| Compound | Space group | Case | Functional | Result |
|---|---|---|---|---|
| CrTeI | Imma, No. 74 | - | r2SCAN+rVV10 | net spin moment 1.00 μB per atom |
| C$_2$HO$_2$NS$_2$ | P2$_1$/c, No. 14 | - | rev-vdW-DF2 | volume 14.1 Å³/atom |
| LuTaRu6B | F-43m | - | DFT-r2SCAN | E$_f$ -0.27 eV per atom |
| NbFe$_2$Al$_7$ | Amm2, No. 38 | - | DFT-PBEsol | volume 14.0 Å³/atom |
| CsPt$_2$In | I-42d, No. 122 | - | DFT-HSE06 | calculated energy gap 0.28 eV |
| rubidium beryllium borate fluoride (RbBe$_2$(BO$_3$)F$_2$) | R-3c, No. 167 | - | DD-r2SCANH with spin-orbit coupling | DD-r²SCANH E$_g$(min. direct) − E$_g$(fundamental) 0.00 eV |
| HfIrSb | P-62m, No. 189 | - | rev-vdW-DF2 | net spin moment 0.00 μB per atom |
| CoMn$_2$F$_6$ | P-1, No. 2 | - | r2SCAN+U | net spin moment 1.11 μB per atom |
| TlScF$_4$ | Cmcm, No. 63 | - | r2SCAN0 | calculated minimum direct energy gap 6.89 eV; mass density 5.09 g cm⁻³; decomposition energy (negative if stable) 5 meV per atom |
| CoPS | P21/c | - | DFT-r2SCAN | E$_f$ -0.43 eV per atom |
| BaAgZnSb$_2$ | P4/nmm, No. 129 | - | DFT-r2SCAN | E$_f$ -0.54 eV per atom |
| K$_3$Nb$_3$O$_6$(BO$_3$)$_2$ | P-62m, No. 189 | - | DFT-r2SCAN | calculated minimum direct energy gap 2.56 eV |
| CoMn$_4$O$_4$(PO$_4$) | I-4m2, No. 119 | - | DFT-r2SCAN | volume 10.8 Å³/atom |
| Fe$_8$C | I4/mmm, No. 139 | transition: Curie | PBE force theorem, mean field | Curie point from molecular-field theory with force-theorem exchange constants 1757 K |
| CaPtGe$_3$ | I4mm, No. 107 | - | DFT-r2SCAN | E$_f$ -0.59 eV per atom |
| MgAlVO$_4$ | P4$_1$, No. 76 | - | r2SCAN+U | mass density 3.91 g cm⁻³; decomposition energy (negative if stable) 9 meV per atom |